Computed values

Within DFT-r2SCAN, SrCoPH in P4/nmm, No. 129 is found to have a formation energy of -0.80 eV/atom.

GdBeGe in P-6m2 was studied in DFT-r2SCAN, where its formation energy equals -0.71 eV/atom.